Calculated properties

At the transition-state theory on HSE06-D3(BJ)//r2SCAN+rVV10 level, the reaction [C4H9S]* + Ru(EtCp)2 → EtCp* + [C4H9S]Ru(EtCp) (Ru(EtCp)2 = bis(ethylcyclopentadienyl)ruthenium) at a full inhibitor layer of butanethiol (bound by BuSH + NH2* → C4H9S* + NH3; 3.4 per nm²) on silicon (100)-(2×1) surface in which every dimer carries one NH2 group and one hydrogen atom (NH2 always on the same side of the row) (surface cell area 1.18 nm², p = 10 Pa) (remark: not checked against measurements; from a constrained structure, not a true saddle; the final products' energy is unknown; with estimated vibrations) shows a log10 of the net turnover frequency in s⁻¹ at 150 °C, neglecting competing reactions of -58.7, a log10 of the net turnover frequency in s⁻¹ at 250 °C, neglecting competing reactions of -48.1 and a log10 of the net turnover frequency in s⁻¹ at 350 °C, neglecting competing reactions of -40.9.

According to rev-vdW-DF2//r2SCAN+rVV10, the reaction Mo(CO)6 → Mo(CO)5* + CO* at a full inhibitor layer of butylphosphonic acid (bound by BuPO3H2 → PC4H10O3* + ½ H2; 5.6 per nm²) on TiN (100), bare (1.78 nm² of surface per supercell) (remark: not checked against measurements; a surface atom is drawn up, over an unknown barrier; from a constrained structure, not a true saddle; its electronic state is in doubt) has an apparent activation energy relative to the separated reactants of 8.91 eV, a surface reaction barrier starting from the adsorbed state of 9.15 eV and an inhibitor-induced shift in transition-state energy (inhibited minus uninhibited surface, each at its best site) of 9.48 eV.

According to transition-state theory on rev-vdW-DF2//r2SCAN+rVV10, the reaction HfCpCl3 → C5H4Cl3Hf* + H* (by C-H scission, on the surface's metal atoms; HfCpCl3 = trichloro(cyclopentadienyl)hafnium) on bare cubic TaN(100), distorted (1.54 nm² cell, gas at 10 Pa) (remark: this method missed its lab check on sticking probabilities; its electronic state is in doubt; the ideal slab's distortion is peculiar to this cell; with estimated vibrations) has an activation energy of the reaction from the adsorbed state, from the local Arrhenius slope at 250 °C of 0.95 eV and a lg(k/s⁻¹) for the reaction starting from the adsorbed state, 250 °C of 3.4.

According to transition-state theory on optB88-vdW//r2SCAN+rVV10, the reaction O-H* + Hf(NO3)4 → O-Hf(NO3)3* + HNO3 at a full inhibitor layer of aniline (bound by aniline + OH* → C6H6N* + H2O; 4.2 per nm²), less one molecule per cell, on amorphous HfO2 with 6.7 OH per nm² (1.19 nm² cell, gas at 10 Pa) (remark: not checked against measurements; from a constrained structure, not a true saddle; one patch of a glass that a learned potential made; with estimated vibrations) has an activation energy of the reaction from the adsorbed state, from the local Arrhenius slope at 250 °C of 0.40 eV, a lg(k/s⁻¹) for the reaction starting from the adsorbed state, 250 °C of 6.2 and a log10 of the probability of reaction per gas-surface collision at 250 °C of -3.0.

At the transition-state theory on r2SCAN+rVV10 level, bis(ethylcyclopentadienyl)ruthenium adsorbed on a full inhibitor layer of acetone (bound by acetone → C3H5O* + ½ H2; 4.4 per nm²) on clean Ru(0001) (1.57 nm² of surface per supercell) (remark: not checked against measurements; with estimated vibrations) shows an activation energy for molecular desorption from the Arrhenius equation at 250 °C of 0.70 eV, a lg(A/s⁻¹) for desorption of the undissociated molecule, T = 250 °C of 18.2, a log10 of the molecular desorption rate constant in s⁻¹ at 150 °C of 9.9, a log10 of the molecular desorption rate constant in s⁻¹ at 250 °C of 11.5 and a log10 of the molecular desorption rate constant in s⁻¹ at 350 °C of 12.6.

According to transition-state theory on r2SCAN+rVV10, the reaction [C5H7O2]* + Ru(PhEt)(Et-chd) → [C5H7O2]Ru(PhEt)* + Et-chd (Ru(PhEt)(Et-chd) = (1-ethyl-1,4-cyclohexadiene)(ethylbenzene)ruthenium) at a full inhibitor layer of acetylacetone (enol) (bound by Hacac → C5H7O2* + ½ H2; 2.7 per nm²), less one molecule per cell, on bare Cu(111) (1.48 nm² cell, gas at 10 Pa) (remark: not checked against measurements; from a constrained structure, not a true saddle; the constraint may raise the top; the true top may be higher; with estimated vibrations) has an activation energy of the reaction from the adsorbed state, from the local Arrhenius slope at 250 °C of 1.78 eV, a log10(ν / s⁻¹) of the reaction out of the adsorbed state at 250 °C of 15.9, a lg(k/s⁻¹) for the reaction starting from the adsorbed state, 250 °C of -1.2 and a log10 of the probability of reaction per gas-surface collision at 250 °C of -9.9.

At the transition-state theory on ωB97M-V//r2SCAN+rVV10 level, the reaction N-H* + Ru(dmbd)(CO)3 → N-Ru(CO)3(dmbd·H)* (Ru(dmbd)(CO)3 = tricarbonyl(2,3-dimethylbutadiene)ruthenium) on amorphous Si2N2O with 1.7 NH2, 3.4 OH and 3.4 NH per nm² (1.18 nm² cell, gas at 10 Pa) (remark: r2SCAN+rVV10 missed its lab check on sticking probabilities; a lower path may exist; its edge-sharing tetrahedra may be unusually reactive; one patch of a glass that a learned potential made; the slab has a lower form; with estimated vibrations) shows a lg(k/s⁻¹) for the reaction starting from the adsorbed state, 250 °C of -6.3.

At the transition-state theory on optB88-vdW//r2SCAN+rVV10 level, the reaction MoCl5 → MoCl4* + Cl* at a full inhibitor layer of aniline (bound by aniline + OH* → C6H6N* + H2O; 3.3 per nm²) on hydroxylated hexagonal La2O3(0001) (10.0 OH/nm²) (surface cell area 1.20 nm², p = 10 Pa) (remark: not checked against measurements; a higher saddle may lie on the way; an unconfirmed saddle; other bonds change too; the adsorbed precursor is ionized, so this holds only at about one per cell; the inhibitors move aside, over an unknown barrier; the slab has a lower form; the surface has many forms, and lower ones may exist; with estimated vibrations) shows a lg(k/s⁻¹) for the reaction starting from the adsorbed state, 400 °C of 5.1.

According to transition-state theory on optB88-vdW//r2SCAN+rVV10, ZrCl4 adsorbed on a full inhibitor layer of aniline (bound by aniline → C6H6N* + ½ H2; 2.7 per nm²) on clean W(110) (surface cell area 1.48 nm², p = 10 Pa) (remark: not checked against measurements; with estimated vibrations) has a log10 θ_mol,eq (fractional, non-reactive) at 250 °C of -6.8.

According to r2SCAN+rVV10, the reaction Mo(PhEt)2 → Mo(PhEt)* + PhEt (with further changes of bonds; Mo(PhEt)2 = bis(ethylbenzene)molybdenum) on dried amorphous SiO2, with strained, exposed Si and 1.4 free OH per nm² (1.45 nm² cell) (remark: one patch of a glass that a learned potential made; other bonds change too; the slab has a lower form) has a d(Mo–O) of the new bond in the product of 1.86 Å.

According to r2SCAN+rVV10, the reaction Mo(NMe2)3* + H2 → MoH(NMe2)2* + HNMe2 on AlN(0001), with NH2 on three in four of the top Al atoms and NH3 on the rest, carrying the product of N-H* + Mo(NMe2)4 → N-Mo(NMe2)3* + HNMe2 (1.00 nm² of surface per supercell) (remark: the polar slab has an unscreened field; the precursor's own reaction is doubtful; the reference surface relaxed to a lower form) has a d(Mo–H) of the new bond in the product of 1.78 Å.

According to HSE06-D3(BJ)//r2SCAN+rVV10, the reaction O-H* + Ru(EtCp)2 → O-Ru(EtCp)* + EtCpH (Ru(EtCp)2 = bis(ethylcyclopentadienyl)ruthenium) at a full inhibitor layer of (dimethylamino)trimethylsilane (bound by SiMe3(NMe2) + H* → SiC3H9* + C2H7N; 2.8 per nm²), less one molecule per cell, on (0001) surface of wurtzite CoO bearing 5.7 bridging OH groups per square nanometre, representing cobalt native oxide (1.40 nm² of surface per supercell) (remark: not checked against measurements) has an apparent activation energy relative to the separated reactants of 2.03 eV, a surface reaction barrier starting from the adsorbed state of 3.09 eV, an inhibitor-induced shift in transition-state energy (inhibited minus uninhibited surface, each at its best site) of 0.85 eV, a reaction energy to the adsorbed products, relative to the separated reactants of 1.27 eV and a reaction energy to the fully separated products, referenced to the separated reactants of 1.65 eV.